First-principles data

BaSiO3 (space group P212121), interstitial H by the study of a defect (r²SCAN, against HSE06's band edges) -> ΔEf of the defect at midgap under optimal growth conditions for its formation 0.93 eV
CuZnBeAlTe₄ (space group I4̄), Hᵢ defect by the study of a defect (r²SCAN+rVV10, against HSE06's band edges) -> ΔEf of the defect at midgap under optimal growth conditions for its formation 1.38 eV
magnesium gallium oxide (MgGa₂O₄) (space group P2/c), Hᵢ defect by the study of a defect (r²SCAN, against HSE06's band edges) -> ΔEf of the defect at midgap under optimal growth conditions for its formation 0.68 eV
BeTe (space group P63mc), interstitial H by the study of a defect (r²SCAN, against HSE06's band edges) -> ΔEf of the defect at midgap under optimal growth conditions for its formation 1.70 eV
zinc beryllium sulfide (Zn₃BeS₄) (space group Pmn2₁), P_S defect by the study of a defect (r²SCAN+rVV10, against HSE06's band edges, with one trapped carrier's self-interaction removed) -> ΔEf of the defect at midgap under optimal growth conditions for its formation 0.49 eV
ordered Mg₀.₅Zn₀.₅O (space group P4/nmm), Cu_Mg defect by the study of a defect (r²SCAN, against HSE06's band edges) -> ΔEf of the defect at midgap under optimal growth conditions for its formation 0.61 eV
Ga₂Al₈As₅P₅ (space group P4̄m2), Si_P defect by the study of a defect (r²SCAN, against HSE06's band edges) -> ΔEf of the defect at midgap under optimal growth conditions for its formation 1.18 eV
BiCuI4 (space group P4122), interstitial H by the study of a defect (r²SCAN+rVV10, against HSE06's band edges) -> ΔEf of the defect at midgap under optimal growth conditions for its formation 1.66 eV
MgZnSeS (space group P3m1), Cu_Mg defect by the study of a defect (r²SCAN, against HSE06's band edges, with one trapped carrier's self-interaction removed) -> ΔEf of the defect at midgap under optimal growth conditions for its formation 0.26 eV
SrTa₂Sb₂O₉ (space group R32), Cuᵢ defect by the study of a defect (r²SCAN+rVV10, against HSE06's band edges) -> ΔEf of the defect at midgap under optimal growth conditions for its formation 0.72 eV, copper interstitial defect formation energy relative to the pure element, with the Fermi level at midgap 0.72 eV
MgGe₂SeCl₄ (space group P3m1), S_Cl defect by the study of a defect (r²SCAN+rVV10, against HSE06's band edges, with one trapped carrier's self-interaction removed) -> ΔEf of the defect at midgap under optimal growth conditions for its formation -0.96 eV
delafossite LaCuO₂ (space group R3̄m), N_O defect by the study of a defect (r²SCAN, against HSE06's band edges) -> ΔEf of the defect at midgap under optimal growth conditions for its formation 3.72 eV
lutetium sulfide (Lu₂S₃) (space group Ia3̄), Fe_Lu defect by the study of a defect (r²SCAN, against HSE06's band edges) -> ΔEf of the defect at midgap under optimal growth conditions for its formation 1.04 eV
ordered Ga₀.₅Al₁.₅O₃ (space group Pna2₁), Auᵢ defect by the study of a defect (r²SCAN, against HSE06's band edges) -> ΔEf of the defect at midgap under optimal growth conditions for its formation 6.96 eV, gold interstitial defect formation energy relative to the pure element, with the Fermi level at midgap 6.96 eV
lithium silver gallium telluride (Li₇AgGa₈Te₁₆) (space group P4̄), Hᵢ defect by the study of a defect (r²SCAN, against HSE06's band edges) -> ΔEf of the defect at midgap under optimal growth conditions for its formation 1.88 eV
Hg2SnSe4 (space group I-4), interstitial H by the study of a defect (r²SCAN+rVV10, against HSE06's band edges) -> ΔEf of the defect at midgap under optimal growth conditions for its formation 0.73 eV
orthorhombic ZnSiN2 (space group Pna21), C on N's site by the study of a defect (r²SCAN+rVV10, against HSE06's band edges) -> ΔEf of the defect at midgap under optimal growth conditions for its formation 1.95 eV
Be2GaPN4 (space group Pmn21), Na on Be's site by the study of a defect (r²SCAN, against HSE06's band edges, with one trapped carrier's self-interaction removed) -> ΔEf of the defect at midgap under optimal growth conditions for its formation 2.47 eV
half-Heusler TiRhSb, Hᵢ defect by the study of a defect (r²SCAN, against HSE06's band edges) -> ΔEf of the defect at midgap under optimal growth conditions for its formation 1.72 eV, defect formation energy of interstitial hydrogen in the +1 charge state for EF at the top of the valence band 0.97 eV
mercury tin sulfide (HgSn₇S₈) (space group Pmc2₁), Hᵢ defect by the study of a defect (r²SCAN+rVV10, against HSE06's band edges) -> ΔEf of the defect at midgap under optimal growth conditions for its formation 0.89 eV
Li2AgI3 (space group Cmc21), Te on I's site by the study of a defect (r²SCAN+rVV10, against HSE06's band edges) -> ΔEf of the defect at midgap under optimal growth conditions for its formation 1.01 eV
ordered In₀.₂₅Al₀.₇₅Sb (space group Pmc2₁), Zn_Al defect by the study of a defect (r²SCAN, against HSE06's band edges) -> ΔEf of the defect at midgap under optimal growth conditions for its formation -0.27 eV
lithium beryllium antimonide (LiBeSb) (space group P6₃mc), Hᵢ defect by the study of a defect (r²SCAN, against HSE06's band edges) -> ΔEf of the defect at midgap under optimal growth conditions for its formation 1.45 eV
CuGe₂N₃ (space group Cmc2₁), C_N defect by the study of a defect (r²SCAN, against HSE06's band edges) -> ΔEf of the defect at midgap under optimal growth conditions for its formation 1.85 eV